crystal	space group	method	r2SCAN band gap without spin-orbit coupling [eV]	experimental value
HgTl2F4	Cmmm, No. 65	r2SCAN meta-GGA	2.16	-
GaAgSiSe4	I-4, No. 82	r2SCAN meta-GGA	2.21	GaAgSiSe4 (orthorhombic): band gap = 2.63 eV
Rb2GeF6	P-3m1	r2SCAN meta-GGA	7.25	-
ZnMn2O8	P-3	r2SCAN meta-GGA	1.81	-
LiB6C	Amm2, No. 38	r2SCAN meta-GGA	1.51	-
Pt3Ta2S8	Pbam, No. 55	r2SCAN meta-GGA	0.89	-
C18H20O8P2Pb	C2	r2SCAN meta-GGA	4.38	-
C2H9GeNO	Pnma, No. 62	r2SCAN meta-GGA	3.91	-